HgSnSe2 (#156) was studied in PBEsol0, where its calculated smallest direct gap equals 0.956 eV.
LaBaTe2F (#129) was studied in HSE06, where its calculated smallest direct gap equals 0.450 eV.
Within optB88-vdW, GeAs2Te4 (#166) (-1% (0001) biaxial strain) is found to have a calculated smallest direct gap of 0.361 eV.
Within HSE06, Cs2Ge2Se5 (#14) is found to have a calculated smallest direct gap of 2.946 eV.